Computed values

crystal & symmetry & case & functional & density ρ [g/cm3] & mean nearest-neighbor separation [Å] & smallest first-neighbour distance of indium [Å] & longest In bond length in the first coordination shell [Å] & out-of-plane strain normal to (001) [%] \\
\hline
IrIn6Si2O8 & Fm-3m & -1.2% biaxial strain in the (001) plane & GGA-PBE & 6.836 & 1.986 & 2.392 & 2.548 & 1.569 \\